Simulation summary

r²SCAN gives Gd2Mo2C3 (space group C2/m) a DOS-weighted average of E − EF over occupied C 2p states of -3.37 eV.